DFT results

MgZrHg6 (Fm-3m) by GGA-PBEsol -> cell volume per atom 21.1 Å³/atom
LiCdSb (F-43m) by r²SCAN+rVV10 -> lowest zone-center optical phonon frequency 131 cm-1, maximum phonon frequency ω_max at Γ (with NAC) 271 cm-1, mean infrared-active phonon frequency 153 cm-1